According to DFT-r2SCAN, a hafnium vacancy (VHf) in HfZrO<sub>4</sub> (HZO) (Pc, no. 7) (polar orthorhombic phase, Hf and Zr in alternate (001) planes, charge -2) (remark: such values missed their lab check, which had only other elements; the frozen core may make Hf's shifts 10 to 20% too large) has an initial-state chemical shift of the Hf 4f binding energy with respect to the defect-free host, averaged over 2 atoms located 3.5 Å from the center of the defect of -0.56 eV and a Hf 4f binding energy shift relative to defect-free bulk in the initial-state approximation (single atom 3.9 Å from the defect centre) of -0.15 eV.